- trigonal ordered Sn$_{0.75}$Si$_{0.25}$ (space group P3m1, no. 156), (11-20) face, 4.4-Å-thick slab passivated with hydrogen: GGA-PBE IP 5.40 eV
- Ge$_3$S$_5$Se, atomically thin sheet: revPBE (remark: doubtful) IP 6.17 eV
- orthorhombic GaAl$_2$As$_3$ (space group Imm2, no. 44), (010) face, 6.1 Å slab: r²SCAN IP 5.43 eV
- beta-Ge3N4 (space group P63/m), (0001) surface, 6.2 Å film: GGA-PBE IP 6.19 eV
- HgTe (mercuric telluride), film, in (110) orientation,, thickness of about 12 Å, with substitution of the outermost Te by S: GGA-PBEsol IP 5.20 eV
- monoclinic Al$_2$B$_3$P$_5$ (space group Cm, no. 8), (010) face, 6.8 Å slab: WC IP 5.46 eV
- alpha-cristobalite-like carbon dioxide, (100) face, 8.2 Å slab: GGA-PBE IP 9.37 eV
- BiSb3SeTe5 (space group Cm), (010) surface, 8.5 Å film: GGA-PBE IP 4.95 eV
- cubic Na3SbSe4 (space group I-43m), (001) surface, 7.4 Å film: GGA-PBEsol IP 5.95 eV
- Ga$_6$Te$_5$Se, atomically thin sheet: HSE06@PBE (remark: doubtful) IP 5.71 eV
- ZnS (zinc(II) sulfide), film, in (110) orientation,, ~10 Å thick: DFT-LDA IP 6.22 eV
- BiSbTe3 (space group C2/m), sheet, 2 layers: vdW-DF-cx IP 4.91 eV
- 4H-carborundum, (10-10) face, 8.0-Å-thick slab passivated with hydrogen: DFT-LDA IP 4.98 eV
- rhombohedral Sb$_2$Se$_2$Te (space group R3m, no. 160), atomically thin sheet, layer number N = 1: PBE0@PBE (remark: doubtful) IP 5.97 eV
- orthorhombic GaTeCl (space group Pnnm, no. 58), atomically thin sheet, layer number N = 1: r2SCAN+D3(BJ) IP 6.83 eV
- LiH (space group Fm-3m), (110) surface, 5.6 Å film: LAK IP 4.79 eV
- tetragonal zirconium oxide, (100) face, 21.7 Å slab: GGA-PBEsol IP 5.96 eV
- Cl₂P₂TiZr (space group Pm), two-dimensional (2D) nanosheet, layer count 2: rVV10 (remark: doubtful) IP 6.51 eV
- LaGaO$_3$ (lanthanum gallium oxide), film, in (100) orientation,, ~8 Å thick: GGA-PBEsol IP 6.03 eV
- tetragonal In$_2$GaAs$_3$ (space group I-4m2, no. 119), (100) face, 4.2 Å slab: GGA-PBE IP 5.02 eV
- tetragonal SrCaSbI (space group P4/mmm, no. 123), (110) face, 9.9 Å slab: HSE06+D4 IP 3.83 eV
- trigonal GaAlNAs (space group P3m1, no. 156), (11-20) face, 3.6 Å slab: GGA-PBE IP 5.46 eV
- trigonal AlB$_3$N$_4$ (space group P3m1, no. 156), (11-20) face, 4.1 Å slab: revPBE+D3(BJ) IP 5.14 eV
- GeP, sheet: GGA-PBEsol IP 5.56 eV
- ordered In$_{0.5}$Ga$_{0.5}$Se, atomically thin sheet: DFT-LDA (remark: doubtful) IP 6.04 eV
- rhombohedral LiBiO$_3$ (lithium bismuthate) (space group R-3c, no. 167), (11-20) face, 10.9 Å slab: TPSS IP 7.38 eV
- Cd4SeTe3 (space group Cm), (010) surface, 11.5 Å film: r2SCAN+D3(BJ) IP 5.71 eV
- diamond cubic Si (space group Fd-3m), (111) surface, 9.4 Å film, hydrogen-capped: r²SCAN IP 4.96 eV
- CdI2-type hafnium disulphide, atomically thin sheet, layer number N = 1: PBE+D3(BJ) IP 6.35 eV
- trigonal ordered GaTe$_{0.5}$Se$_{0.5}$ (space group P3m1, no. 156), atomically thin sheet, layer number N = 1: PBEsol+D3(BJ) (remark: doubtful) IP 4.98 eV
- wurtzite AlN (space group P63mc), (10-10) surface, 5.4 Å film: GGA-PBE IP 5.69 eV; vs experimental value: AlN (P63mc): ionisation energy 9.5 eV (air-exposed epitaxial film, unchanged after sputter and anneal, synchrotron ARUPS)
- monoclinic Al$_6$P$_4$SbAs (space group Cm, no. 8), (010) face, 17.9 Å slab: PBE0@PBE IP 5.83 eV